First-principles data

tetragonal NdCuSb₂ (P4/nmm) | DFT (r2SCAN) | D_calc 7.78 g/cm^3 | formation energy with respect to competing phases -8 meV per atom | D(E_F) 0.32 per eV per atom
MgMnTiS4 (Imma) | DFT (r2SCAN) | D_calc 3.03 g/cm^3 | formation energy with respect to competing phases 67 meV per atom | atomisation energy per atom 4.44 eV atom⁻¹ | D(E_F) 0.21 per eV per atom